## orthorhombic SnGeSe<sub>2</sub> (#26), scheme: MBD-FI, parts: layers
HSE06 without dispersion (on r²SCAN+rVV10's structures) results
HSE06 exfoliation energy without dispersion correction: 11.5 meV/Å²

## CoMnO4 (Pmc21), scheme: MBD-FI, parts: layers
HSE06 without dispersion (on r²SCAN+U+rVV10's structures) results
HSE06 exfoliation energy without dispersion correction: -6.1 meV/Å²

## hexagonal Mg(SH)I (#186), scheme: MBD-FI, parts: layers
HSE06 without dispersion (on r²SCAN+rVV10's structures) results
HSE06 exfoliation energy without dispersion correction: 6.4 meV/Å²

## monoclinic GaTe (#12), scheme: MBD-FI, parts: layers
the tool for HSE06 with many-body dispersion results
HSE06 exfoliation energy without dispersion correction: -2.2 meV/Å²

## trigonal AlGeSe<sub>3</sub> (#162), scheme: MBD-FI, parts: layers
HSE06 without dispersion (on r²SCAN+D4's structures) results
HSE06 exfoliation energy without dispersion correction: -1.8 meV/Å²

## rhombohedral Sb<sub>2</sub>Te<sub>3</sub> (#166), scheme: MBD-FI, parts: layers
HSE06 without dispersion (on r²SCAN+D4's structures) results
HSE06 exfoliation energy without dispersion correction: 1.7 meV/Å²

## ZrTe3 (P21/m), scheme: MBD-FI, parts: layers
HSE06 without dispersion (on r²SCAN+rVV10's structures) results
HSE06 exfoliation energy without dispersion correction: 2.4 meV/Å²

## monoclinic TiS<sub>3</sub> (#11), scheme: MBD-FI, parts: layers
the tool for HSE06 with many-body dispersion results
HSE06 exfoliation energy without dispersion correction: -2.9 meV/Å²

## trigonal HfMo<sub>2</sub>O<sub>8</sub> (#163), scheme: MBD-FI, parts: layers
HSE06 without dispersion (on r²SCAN+D4's structures) results
HSE06 exfoliation energy without dispersion correction: 4.5 meV/Å²

## orthorhombic PbSnS<sub>2</sub> (#26), scheme: MBD-FI, parts: layers
HSE06 without dispersion (on r²SCAN+rVV10's structures) results
HSE06 exfoliation energy without dispersion correction: 11.7 meV/Å²

## AlGeTe (R-3m), scheme: MBD-FI, parts: layers
HSE06 without dispersion (on r²SCAN+rVV10's structures) results
HSE06 exfoliation energy without dispersion correction: -0.6 meV/Å²

## tetragonal barium tetrafluorostannate, scheme: MBD-FI, parts: layers
HSE06 without dispersion (on r²SCAN+rVV10's structures) results
HSE06 exfoliation energy without dispersion correction: -1.0 meV/Å²

## rhombohedral AlAsO<sub>3</sub> (#148), scheme: MBD-FI, parts: layers
HSE06 without dispersion (on r²SCAN+D4's structures) results
HSE06 exfoliation energy without dispersion correction: -3.0 meV/Å²

## ZnAs2O4 (P21/c), scheme: MBD-FI, parts: layers
HSE06 without dispersion (on r²SCAN+rVV10's structures) results
HSE06 exfoliation energy without dispersion correction: -1.4 meV/Å²

## BiSnO2Br (I4mm), scheme: MBD-FI, parts: layers
HSE06 without dispersion (on r²SCAN+rVV10's structures) results
HSE06 exfoliation energy without dispersion correction: 4.8 meV/Å²